crystal  case  theory  remark  interatomic distance between bonded Cl atoms [angstrom]  z coordinate relative to the highest non-hydrogen atom of the slab without adsorbate [angstrom]
clean (0001) face of Al2O3 in the alpha phase  Cl atom (bonded to Cl) of intact adsorbed Cl2, adsorption density 0.73 nm⁻²  r2SCAN+rVV10  at best metastable, as a reacted form is lower  2.07  4.1